Relaxed structures from a DFT study of Si on Ga's site next to a vacancy of Ga in GaAs (F-43m)

They can include metastable forms, forms that only their symmetry keeps from distorting, and reference structures, such as a clean host or a free molecule. Many lattices were held, and may come from another functional. Learned potentials proposed many of the starting structures, and made any amorphous part.

A supercell with the defect (108 As, 106 Ga and 1 Si atoms, charge -1, net moment 1 μB), relaxed in HSE06:
215
Lattice="0 0 -17.0037 17.0042 0 0 0 -17.0043 0" pbc="T T T"
Ga 2.823 -14.166 -17
Ga 0 -11.313 -16.971
Ga 5.659 -11.328 -17.002
Ga 2.811 -8.454 -16.999
Ga 8.494 -8.5 -17.002
Ga 11.367 -5.675 -16.975
Ga 5.662 -0.007 -17
Si 14.183 -8.477 -16.926
Ga 2.775 -2.891 -16.936
As 15.669 -7.026 -15.82
As 1.308 -4.436 -15.773
As 1.416 -15.595 -15.59
As 7.087 -15.587 -15.587
As 12.764 -15.602 -15.589
As 9.929 -12.751 -15.585
As 15.59 -12.759 -15.586
As 4.245 -12.749 -15.587
As 1.414 -9.897 -15.573
As 7.082 -9.919 -15.583
As 12.767 -9.901 -15.621
As 4.245 -7.07 -15.568
As 9.914 -7.082 -15.587
As 7.082 -4.251 -15.589
As 12.792 -4.248 -15.605
As 15.595 -1.46 -15.607
As 4.244 -1.426 -15.594
As 9.929 -1.424 -15.588
Ga 14.217 -5.753 -14.269
Ga 0.065 -2.933 -14.279
Ga 0.008 -14.181 -14.169
Ga 5.665 -14.172 -14.171
Ga 11.347 -14.181 -14.176
Ga 2.828 -11.327 -14.172
Ga 8.501 -11.337 -14.171
Ga 14.196 -11.329 -14.167
Ga 5.662 -8.492 -14.174
Ga 11.341 -8.478 -14.167
Ga 16.912 -8.458 -14.246
Ga 8.497 -5.662 -14.168
Ga 2.782 -5.588 -14.231
Ga 11.36 -2.85 -14.188
Ga 5.66 -2.832 -14.169
Ga 2.835 -0.014 -14.17
Ga 8.508 -0.006 -14.175
Ga 14.195 -0.033 -14.192
As 4.247 -15.59 -12.752
As 9.923 -15.59 -12.755
As 15.59 -15.601 -12.762
As 1.416 -12.752 -12.754
As 7.081 -12.751 -12.752
As 12.755 -12.747 -12.764
As 4.247 -9.91 -12.755
As 9.93 -9.922 -12.763
As 15.595 -9.907 -12.756
As 1.397 -7.079 -12.816
As 7.085 -7.085 -12.751
As 12.773 -7.08 -12.768
As 4.248 -4.255 -12.758
As 9.929 -4.251 -12.76
As 15.598 -4.29 -12.822
As 1.407 -1.453 -12.791
As 7.088 -1.417 -12.754
As 12.763 -1.428 -12.763
Ga 2.803 -8.483 -11.372
Ga 0.002 -5.676 -11.373
Ga 14.195 -2.868 -11.381
Ga 0.008 -0.026 -11.357
Ga 2.832 -14.171 -11.335
Ga 8.503 -14.172 -11.338
Ga 14.178 -14.173 -11.347
Ga 0 -11.332 -11.34
Ga 5.661 -11.33 -11.337
Ga 11.34 -11.336 -11.335
Ga 8.507 -8.499 -11.34
Ga 14.169 -8.503 -11.339
Ga 5.661 -5.664 -11.34
Ga 11.348 -5.67 -11.347
Ga 2.833 -2.835 -11.349
Ga 8.507 -2.837 -11.339
Ga 5.668 -0.002 -11.337
Ga 11.347 -0.01 -11.344
As 1.414 -15.593 -9.924
As 7.084 -15.586 -9.919
As 12.758 -15.588 -9.925
As 9.919 -12.752 -9.919
As 15.588 -12.753 -9.921
As 4.246 -12.748 -9.912
As 1.416 -9.912 -9.927
As 7.082 -9.915 -9.919
As 12.753 -9.918 -9.917
As 4.237 -7.087 -9.932
As 9.925 -7.083 -9.921
As 15.59 -7.081 -9.93
As 1.411 -4.257 -9.934
As 7.086 -4.253 -9.919
As 12.766 -4.254 -9.933
As 4.248 -1.417 -9.92
As 9.926 -1.42 -9.921
As 15.588 -1.435 -9.937
Ga 5.664 -14.169 -8.501
Ga 11.339 -14.173 -8.504
Ga 17.001 -14.171 -8.499
Ga 2.826 -11.326 -8.499
Ga 8.499 -11.333 -8.501
Ga 14.173 -11.334 -8.5
Ga -0.001 -8.495 -8.505
Ga 5.656 -8.495 -8.501
Ga 11.34 -8.499 -8.498
Ga 2.829 -5.665 -8.508
Ga 8.505 -5.665 -8.499
Ga 14.18 -5.667 -8.504
Ga 0.001 -2.842 -8.506
Ga 5.665 -2.835 -8.503
Ga 11.348 -2.839 -8.508
Ga 2.831 -0.002 -8.5
Ga 8.504 -0.003 -8.504
Ga 14.177 -0.01 -8.509
As 4.247 -15.584 -7.082
As 9.92 -15.587 -7.085
As 15.587 -15.588 -7.08
As 12.755 -12.751 -7.086
As 1.409 -12.739 -7.073
As 7.081 -12.749 -7.083
As 4.236 -9.907 -7.071
As 9.918 -9.917 -7.083
As 15.586 -9.912 -7.08
As 1.413 -7.078 -7.082
As 7.083 -7.084 -7.076
As 12.757 -7.082 -7.084
As 9.931 -4.255 -7.083
As 15.589 -4.252 -7.079
As 4.244 -4.249 -7.084
As 1.415 -1.419 -7.084
As 7.084 -1.417 -7.085
As 12.761 -1.426 -7.083
Ga 2.826 -14.168 -5.661
Ga 8.498 -14.172 -5.668
Ga 14.171 -14.163 -5.66
Ga 5.659 -11.33 -5.665
Ga 11.334 -11.337 -5.669
Ga 8.509 -8.498 -5.654
Ga 14.181 -8.485 -5.658
Ga 5.66 -5.662 -5.659
Ga 11.353 -5.664 -5.654
Ga 2.822 -2.84 -5.655
Ga 8.507 -2.835 -5.671
Ga 5.663 -0.002 -5.664
Ga 11.341 -0.005 -5.671
Ga 16.999 -0.01 -5.658
Ga 16.999 -11.312 -5.644
Ga 2.813 -8.487 -5.642
Ga 0.011 -5.66 -5.648
Ga 14.174 -2.842 -5.645
As 12.756 -15.591 -4.253
As 9.912 -12.753 -4.251
As 12.753 -9.912 -4.256
As 9.921 -1.418 -4.251
As 1.415 -15.589 -4.246
As 7.081 -15.585 -4.249
As 4.241 -12.743 -4.244
As 15.585 -12.734 -4.229
As 1.383 -9.876 -4.193
As 7.076 -9.912 -4.248
As 4.232 -7.071 -4.229
As 9.941 -7.086 -4.231
As 15.568 -7.054 -4.233
As 12.764 -4.272 -4.22
As 1.398 -4.229 -4.229
As 7.093 -4.25 -4.25
As 4.248 -1.414 -4.248
As 15.596 -1.428 -4.238
Ga 5.658 -14.169 -2.829
Ga 11.332 -14.179 -2.84
Ga 17 -14.174 -2.826
Ga 2.822 -11.317 -2.821
Ga 8.491 -11.338 -2.837
Ga 14.148 -11.321 -2.817
Ga 5.658 -8.492 -2.827
Ga 11.358 -8.513 -2.81
Ga 16.985 -8.393 -2.754
Ga 8.508 -5.667 -2.828
Ga 2.807 -5.641 -2.795
Ga 16.916 -2.896 -2.754
Ga 5.668 -2.835 -2.828
Ga 11.349 -2.831 -2.834
Ga 2.817 -0.019 -2.817
Ga 8.503 0 -2.833
Ga 14.17 -0.013 -2.836
Ga 14.273 -5.567 -2.742
As 4.242 -15.587 -1.416
As 9.925 -15.592 -1.415
As 15.591 -15.599 -1.415
As 7.08 -12.751 -1.415
As 12.753 -12.767 -1.416
As 1.396 -12.734 -1.411
As 4.237 -9.899 -1.407
As 9.91 -9.92 -1.42
As 15.531 -9.863 -1.355
As 7.083 -7.08 -1.416
As 12.82 -7.122 -1.374
As 9.944 -4.269 -1.416
As 4.25 -4.227 -1.404
As 1.416 -1.45 -1.417
As 7.092 -1.42 -1.416
As 12.774 -1.438 -1.412
As 1.376 -6.975 -1.319
As 15.792 -4.428 -1.242
Ga 14.26 -2.915 -0.096
Ga 8.506 -14.17 -0.002
Ga 14.179 -14.185 0
Ga 11.331 -11.343 -0.026
Ga 5.652 -5.668 -0.001
Ga 8.514 -2.848 0.001
Ga 0.008 -0.032 -0.003
Ga 11.353 -0.018 -0.008
